First-principles data

r2SCAN run on Ga-Zn-O in the amorphous phase (Ga:Zn at. ratio 2:1), Ga atom (neighbours O at 1.87, 1.88 and 1.93 Å; nearest metal Zn at 2.83 Å; 1.86 Å from the defect) with the most spin in its sphere at an O vacancy (charge +1; the missing O was bonded to 2 Ga and 1 Zn; nearest metals Ga at 1.9 Å, Zn at 2.2 Å, Ga at 2.7 Å, Ga at 3.1 Å and Ga at 3.3 Å) (remark: a learned potential made the glass; this form is never the stable one in HSE06) finished: s-projected atomic spin population (PAW sphere) = 0.145 electrons, p component of the local spin magnetization in the PAW sphere = 0.107 electrons, d spin density integrated over the atom's PAW sphere = 0.003 electrons
LC-ωPBE-D3(BJ)/SMD//B3LYP-D4 run on aqueous-phase attack of the HF2⁻ ion that cleaves the Si–N bond of Si(OH)3-NH2 (a cluster representing silicon nitride), +1 explicit H2O, [etchant] = 1 M, associative route (remark: this method missed its lab check; the change with temperature is unreliable; with so few waters the barrier may be far off; ωB97M-V's Si-N barriers are far below those from measured etch rates) finished: log10(k_Eyring/s⁻¹) per bond at 80 °C with 1 mol/L etchant = 3.0
TASK run on an O vacancy with added N near the interface of amorphous Al2O3 on amorphous InGaZn4O7, 6.4 Å into the amorphous InGaZn4O7 from interface 1 (remark: one site in one model; a metastable level in HSE06; the glass itself may hold the carrier; includes a wider rearrangement of the stack; the same calculation in HSE06 missed its lab check) finished: thermodynamic charge-state transition energy (+3/+2) measured from the valence band top of amorphous InGaZn4O7 = 0.65 eV
harmonic transition-state theory on r2SCAN+rVV10//rev-vdW-DF2 run on reaction Rh(EtCp)(cod)* → Rh(cyclo[C(CHCH3)CHCHCHCH])(cod)* + H* on Rh(211) precovered with 1.1 (EtCp) per nm², 1.78 nm² cell, cod: 1,5-cyclooctadiene (remark: the same calculation in rev-vdW-DF2 missed its lab check on clean surfaces' barriers; the slab's lower magnetic state isn't used; may be too fast, as any rise to the separated fragments isn't counted) finished: log10 of the reactive uptake coefficient at 300 °C, excluding site blocking by the layer = 0.0
r2SCAN+rVV10 run on short-circuited Al(001)/PbTiO3(001)/Al(001) capacitor with a tetragonal P4mm film, 16 cation planes thick, ending in TiO2 below and PbO above, fcc Al strained to fit the film, abrupt single-domain model, polarized away from the top interface, at the interface that the polarization points away from (remark: not checked against measurements; an electrode reconstructed) finished: 2D density of O(film)···Al(electrode) close contacts = 6.6 per nm², d_min(O_film–Al_electrode) = 1.75 Å, avg. contact length, film O to electrode Al = 1.75 Å, 2D density of Pb(film)···Al(electrode) close contacts = 6.6 per nm², d_min(Pb_film–Al_electrode) = 3.14 Å, avg. contact length, film Pb to electrode Al = 3.14 Å
rev-vdW-DF2 run on H-passivated Ge(111) surface with one H per top-layer Ge, ordered monolayer of the alkene C6H12 (Ge-H* + R-CH=CH2 → Ge-CH2CH2R*, R = butyl), molecules packed at 3.61 per nm², 1 to a cell (remark: this kind of calculation missed its lab check; such tilts were far too large) finished: cant angle of the chains from the surface normal = 51 degrees
RPBE//r2SCAN+rVV10 run on hydroxylated anatase TiO2(001) with 4.7 terminal OH/nm², reaction O-H* + SiH3(NiPr2) → O-SiH3* + HNiPr2 (first ligand exchange), A = 1.28 nm² per surface cell (remark: r2SCAN+rVV10 missed its lab check on barriers; a barrierless path may exist; a higher saddle may lie on the way; the saddle covers only a later part of the step; the saddle covers only part of the step) finished: reverse reaction barrier relative to the adsorbed product state = 0.42 eV
r2SCAN run on RhSi in Pnma, C trapped at a vacancy of Rh, C next to 4 Si and 1 Rh, host Si displaced off the lattice sites, including the vacancy's formation, C taken from CH4 with release of H2, removed Rh referred to the pure element (remark: not checked against measurements) finished: dissolution energy neglecting zero-point vibrations = 5.78 eV, dissolution energy including zero-point vibrational energy = 5.23 eV